r²SCAN predicts that Os deposited on InGaP2(110) has an areal energy density of the interface of 1.72 J m-2.
r²SCAN gives Gd on ZnS(110) an areal energy density of the interface of -4.33 J m-2.
r²SCAN predicts that Sr deposited on ZnSe(110) has an areal energy density of the interface of -3.85 J m-2.
r²SCAN predicts that Zn on AlGaAs2(110) has an areal energy density of the interface of 0.740 J m-2.
r²SCAN gives Gd deposited on Si(111) an areal energy density of the interface of -1.72 J m-2.
r²SCAN predicts that RuO2 deposited on AlGaSb2(001) has an areal energy density of the interface of -5.81 J m-2.
r²SCAN predicts that MoSi2 deposited on InP(100) has an areal energy density of the interface of 1.49 J m-2.
r²SCAN predicts that Bi on AlP(110) has an areal energy density of the interface of 0.926 J m-2.
r²SCAN gives Cu deposited on AlSb(001) an areal energy density of the interface of 0.825 J m-2.
r²SCAN predicts that Rh2Si deposited on Si(110) has an areal energy density of the interface of 0.129 J m-2.
r²SCAN gives Hf3Si2 deposited on InP(110) an areal energy density of the interface of 0.465 J m-2.
r²SCAN gives Ni3Ge on Si(001) an areal energy density of the interface of 0.155 J m-2.